First-principles data

Q: What does PBEsol ΔSCF on HSE06 geometries give for an added Hf atom (bonded to 6 O at 1.98 to 2.22 Å; 1.1 Å into the amorphous SiO2 from the interface) at interstitial Hf (charge 0; 1.1 Å into the amorphous SiO2 from the interface) in a stack of monoclinic HfO2(001) on amorphous SiO2 (remark: atoms' shifts narrowly missed their lab check; one small model of the interface; includes a wider rearrangement of the stack; atoms move off their sites; the frozen core made Hf's shifts 21% too large in test molecules; includes this model's interface dipole)?
A: The core-level Hf 4f binding-energy shift (relative to the mean line inside the monoclinic HfO2 without the defect) is 0.11 eV, the initial-state part of the Hf 4f shift (relative to the mean line inside the monoclinic HfO2 without the defect) is -0.11 eV and the final-state (screening) part of the Hf 4f shift (relative to the mean line inside the monoclinic HfO2 without the defect) is 0.22 eV.